{"formula": "bcc Mo bicrystal containing interstitial N at an asymmetric Σ75 boundary, (3 -4 0)∥(2 -11 10), misoriented by 52.2°", "case": "MLIP stability rank 104/147 (rank 1 most stable), solute coverage 0.67 atoms/nm²", "xc": "r2SCAN", "remark": "not checked against measurements", "segregation energy, E_seg = E(segregated) − E(most stable site in bulk Mo) [eV]": -0.66}